Task: estimate the r²SCAN result for a H_i center in Co10GaB3 [Fm-3m].
Answer: binding energy of an extra hydrogen atom to the host lattice -0.25 eV, change in cell volume induced by one extra hydrogen atom 1.5 Å3, Δμ_tot of the cell upon incorporation of a single H atom -0.57 μ_B and net moment loss −ΔM on addition of one H atom 0.57 μ_B

Q: What does r2SCAN+rVV10 give for Th2Au [I4/mcm]?
A: The ΔE_f is -0.45 eV per atom.

Task: estimate the r2SCAN+rVV10 result for Au2Sn3 [Pnma].
Answer: ΔE_f -0.12 eV per atom

Q: What does HSE06 give for Ba2Al2I [P63/mmc]?
A: The computed band gap is 0.00 eV.